Calculated properties

Formula; Space group; System; Functional; Remark; Result
AgCuHgGeSe4; I-4; -; LC-ωPBE+SOC; -; "calculated widest gap near the Fermi level 4.574 eV; calculated gap between filled and empty levels 4.574 eV"
DyCuSb2; P4/nmm; -; r²SCAN+SOC; -; "density of states within about 0.2 eV of the Fermi level 0.749 states/eV per atom; largest spin moment on one atom 4.499 μB; largest orbital moment on one atom, in size 0.853 μB"
Ru3Ga2Al; Cmmm; -; DFT (PBEsol); -; formation energy -0.42 eV per atom
Pt8Al2Si; P-1; -; HSE06 hybrid DFT; -; density of states within about 0.4 eV of the Fermi level 0.319 states/eV per atom
La2CoPtO6; P21/c; (010) surface, 8.7 Å film; DFT (PBEsol); -; largest spin moment on one atom 2.548 μB
B5As3Sb2; C2; -; DFT (PBEsol); -; "hole mass (harmonic mean over directions) 0.230 m_e; shear modulus (Hill average) 109.1 GPa; Young's modulus (Hill average) 253.2 GPa; Poisson's ratio (Hill average) 0.161; Vickers hardness (empirical estimate) 16.47 GPa"
Ti2V2C3; C2/m; -; DFT (PBEsol); -; formation energy -0.79 eV per atom
SnGeO3; P21/c; sheet, 1 layer; rVV10; -; ionization potential 6.27 eV
Y2IrRh; P4/mmm; -; PBEsol+DMFT; -; "largest lasting moment of a d shell in the paramagnet 0.090 μB; largest instantaneous moment of a d shell 1.181 μB"
(100)-oriented ordered Cd0.6Zn0.4Se0.4Te0.6 surface; Imm2; 6.5 Å film; PBEsol+D3(BJ); doubtful: it includes the strain energy of another functional's geometry; surface energy 0.52 J/m²
V2NbMoTe8; Pmm2; neutral vacancy on the vanadium sublattice (site 2 of 2), 24-atom cell; BEEF-vdW; -; "density of states within about 0.4 eV of the Fermi level 0.631 states/eV per atom; spin polarisation near the Fermi level 16.43 %; largest spin moment on one atom 0.787 μB"
Fe5Co6Ga; Immm; -; DFT (PBEsol); -; formation energy -0.09 eV per atom
MoRu4Co3; Cmm2; -; DFT (PBEsol); -; "lattice constant a 5.268 Å; lattice constant b 8.244 Å; lattice constant c 4.574 Å"
La3CuSiS7; P63; selenium-on-sulfur substitution (site 3 of 3), 1 in 28; r2SCAN meta-GGA; -; "lattice constant a 10.38 Å; lattice constant c 5.860 Å; mean distance from the doped site to its nearest neighbour 2.277 Å; change in volume per atom 0.426 %"
Mg5MnS6; C2/m; Bi substituting for Mn, 1 in 4; DFT (PBEsol); -; "calculated widest gap near the Fermi level 1.244 eV; calculated gap between filled and empty levels 0.000 eV"
(11-20)-oriented ordered Hf0.5Zr0.5Sb0.5As0.5 surface; P-6m2; 7.7 Å film; PET-OMat-S (machine-learned potential); -; surface energy 1.28 J/m²
Hf2TiNbSi8; Pm; -; r2SCAN meta-GGA; -; "lattice constant a 7.187 Å; lattice constant b 3.614 Å; lattice constant c 7.325 Å"
V5Ru6Zn; Cmmm; -; r²SCAN+SOC; -; density of states within about 0.4 eV of the Fermi level 1.020 states/eV per atom
CsNaPbF6; P312; neutral vacancy on the fluorine sublattice, 27-atom cell; GW (G0W0@r²SCAN); -; calculated gap between filled and empty levels 3.968 eV
Ba3Lu2O5Te; P4/mmm; -; HSE06 hybrid DFT; -; volume 20.5 Å³ per atom
InCuGa2O4; C2/m; neutral vacancy on the indium sublattice, 32-atom cell, from the pure elements; PET-OMAD-S (machine-learned potential); -; formation energy 0.50 eV
PdNiPtSi2; Pmc21; -; DFT (PBEsol); -; bulk modulus 203 GPa
CoSn4; P4/nbm; (100) surface, 9.3 Å film; DFT (PBEsol); -; surface energy 1.00 J/m²
Ba6CaMg; I4/mmm; (100) surface, 9.5 Å film; DFT (PBEsol); -; work function 2.47 eV